[r2SCAN+rVV10] amorphous hafnium aluminum zirconium oxynitride (Al/(Hf+Al+Zr) = 0.22, Zr/(Hf+Al+Zr) = 0.08, N/(N+O) = 0.3) (remark: a learned potential made the glass): electronic contribution to the dielectric constant = 5.04, static dielectric constant ε_0 = 21.1
[r2SCAN with HSE06's shift] amorphous Sb22Ge12S53Se13 (remark: a learned potential made the glass; this method failed a lab check: Tauc gap, between like materials): theoretical optical band gap (Tauc) = 2.025 eV